Simulation summary

C1 N2 Nd2 O2 (10$\bar{1}$1) surface (space group No. 164), 6.2-Å-thick slab by PBEsol → ionization potential 2.51 eV
Nb4 W5 (space group No. 139) by PBEsol → density of states within about 0.4 eV of the Fermi level 0.611 states/eV per atom